DFT results

Within TASK on r²SCAN+rVV10 geometries, hexagonal 2H-MoSe₂ (P63/mmc) with Se sites 1% occupied by Br (3.2×10²⁰ dopants/cm³) (bulk layered crystal, periodic array of neutral dopants, at the undoped r2SCAN+rVV10 lattice, no spin-orbit coupling) (remark: not checked against measurements; its carriers are neither clearly free nor bound) is found to have a magnetic moment per dopant of 0.96 μB, a magnetic moment on Br of 0.03 μB and a magnetic moment on Br's neighbors of 0.92 μB.
Within r²SCAN+rVV10, the etch step (*Ge)2GeF2 + HCl(g) → (*Ge)GeClF2 + *GeH (HCl breaking the Ge-Ge back bond; once the site has reacted with 1 F2) on Ge(111), with one F on each top Ge atom (1.25 nm² cell) (remark: not checked against measurements; an adsorbed atom starts beneath the surface; other bonds change too) is found to have a reaction energy (from the separated reactants to the product) of -0.06 eV.
heavily As-doped γ-InSe (R3m), [As] = 1.1×10²¹ cm⁻³ (6.25% of Se sites) (bulk layered crystal, periodic array of neutral dopants, site beside 3 In (in its layer's lower half, along z), at the undoped r2SCAN+rVV10 lattice, site symmetry 3m, no spin-orbit coupling) was studied in LAK on r²SCAN+rVV10 geometries (remark: not checked against measurements; another form is close in energy, and other methods may prefer it), where its Fermi level below the valence band edge (undoped host with as many holes in jellium) equals 0.461 eV.
Within PBE0-D3(BJ)/SMD//B3LYP-D4, the aqueous reaction in which H₂O₂ combined with HF oxidizes the silicon–silicon bond of SiF₃-SiH₃ (a molecular model of silicon) (3 further explicit waters, etchant at 1 mol/L, its parts already together, multistep oxidation) (remark: this method missed its lab check) is found to have a Gibbs energy barrier at 25 °C (largest rise from the reactants or any minimum reached first) of 50.1 kJ/mol and a log10 of the Eyring rate per bond in s⁻¹ (25 °C, 1 mol/L of preassociated etchant) of 4.0.
adsorbed CH₃CH(CH₃)NH₂ on Al-terminated NiAl(100) was studied in detailed balance with unit sticking on rev-vdW-DF2 (remark: this method missed its lab check on binding energies), where its log10 of the desorption rate constant in s⁻¹ (200 °C) equals 1.7, its log10 of the desorption rate constant in s⁻¹ (300 °C) equals 4.3 and its log10 of the desorption rate constant in s⁻¹ (400 °C) equals 6.1.
Within HSE, a Moᵢ center in Al₇BN₈ (Cm, No. 8) (an ordered alloy) (remark: a lower state may be missing; less sure for a partly filled d or f shell; a charge may not be stable; the carriers may be the host's own; the host's gap may be too narrow; this method missed its lab check) is found to have a transition level above valence band (-2/-3) of 4.83 eV and a transition level below conduction band (-2/-3) of 0.22 eV.
Al at the [1-10]-tilt Σ3 (111) symmetric grain boundary in bcc W (substituting for W, 2.87 solute atoms per nm²) was studied in PBEsol + Landauer transport (remark: the same calculation in r2SCAN missed its lab check on pure metals' clean boundaries; the functionals differ widely on the added resistance; may not be converged), where its specific resistance added to the clean boundary's equals 0.25 fΩ m², its specific resistance equals 1.66 fΩ m², its mean electron reflection probability equals 60.7 % and its Landauer conductance per area equals 0.3659 ×10¹⁵ S/m².
Within r²SCAN ΔSCF on HSE06 geometries, an N atom (bonded to 4 Ga at 1.89 to 2.04 Å; 1.9 Å from the defect's centre; 1.5 Å into the GaN from the interface at the Ga face (0001) of GaN) at a Ga dangling bond (backed by three N) (charge +1; 1.2 Å into the GaN from the interface at the Ga face (0001) of GaN) in a stack of Al2SiO5 on GaN(0001) (remark: atoms' shifts narrowly missed their lab check; one small model of the interface) is found to have a core-level N 1s binding-energy shift (relative to the same atom without the defect) of 1.01 eV.